DFT results

Crystal & Symmetry & System & Functional & Maximum spin magnetic moment on a single atom [μB] \\
\hline
ordered Na1.5Li0.5MnBr2Cl2 & Pm & - & LDA & 4.298 \\
KTl & P63/mmc & Au substituting for Tl (site 1 of 2), 1 in 16 & r2SCAN+rVV10 & 0.126 \\
MoO2 & Fm-3m & (110) surface, 8.7 Å film & TASK & 1.955 \\
Gd3Cu3Sb4 & I-43d & neutral Cu vacancy, 40-atom cell & r2SCAN50 & 7.121 \\